| Compound | Case | Functional | Remark | Result |
|---|---|---|---|---|
| N_O in amorphous In-Ga-Zn-O (In:Ga:Zn = 2:3:1) | at an O site originally bonded to Ga at 1.84 Å, Ga at 1.87 Å, In at 2.07 Å | HSE06 hybrid DFT | a learned potential made the glass; not checked against measurements, and a related check on crystals missed; a single hole may be bound too weakly; one site in one model | effective electron–electron correlation energy U 0.62 eV |
| AlHF(a) → AlF(a) + H(a) on RhAl(110)-Al/Rh | - | rev-vdW-DF2 | this method missed its lab check; a bond is so stretched that an adsorbate may be little more than its pieces | activation energy (E_a) relative to the adsorbed reactant state 0.01 eV |